DFT results

crystal, space group, method, remark, result
BaMgTe2, R3m, DFT-LDA, -, direction-averaged hole mass mh (harmonic mean) 0.251 m0
Ba2ScAlO5, Imma, SCAN+rVV10, doubtful, direction-averaged hole mass mh (harmonic mean) 0.914 m0
NaBaAgPbSe4, I-4, TM, -, direction-averaged hole mass mh (harmonic mean) 1.282 m0
GaB2N2P, I-4m2, GGA-PBEsol, -, direction-averaged hole mass mh (harmonic mean) 0.329 m0; Hill shear modulus 164.6 GPa; polycrystalline Young's modulus (Hill) 393.2 GPa; single-crystal elastic constant C11 450.2 GPa; single-crystal elastic constant C12 38.41 GPa